Simulation summary

* the aqueous equilibrium [Pb(H2O)6]²⁺ + C2O4²⁻ ⇌ [Pb(C2O4)(H2O)2] + 4 H2O, ligand, in any protonation state: oxalate: DLPNO-CCSD(T)/CBS//B3LYP-D4 plus ωB97M-V/SMD solvation with no outer waters (remark: the same calculation in ωB97M-V/SMD missed its lab check; the method's mean absolute error on like measurements is 9.5 log units) binding constant expressed as log10 K at 25 °C 19.2
* InGaZnO4 (P2/m), S on O's site, Ga and Zn ordered in rows, charge 0, on the O site with 1 Ga at 1.94 Å and 3 In at 2.21 to 2.23 Å, atom: O with 2 Ga at 1.92 to 1.93 Å and 2 Zn at 2.03 Å, 4.2 Å from the defect: HSE06 ΔSCF on r²SCAN geometries (remark: such values missed their lab check) oxygen 1s core-electron binding energy minus its value at the same site in the defect-free lattice 0.28 eV, O 1s binding energy minus its site-averaged value in the defect-free lattice 0.34 eV